Within PBE, monoclinic Bi2Ba2O5 [P2_1/c, No. 14] is found to have an E_f of -1.91 eV per atom.
trigonal NiCo2Si6 [P-3m1, No. 164] was studied in PBEsol, where its E_f equals -0.57 eV per atom.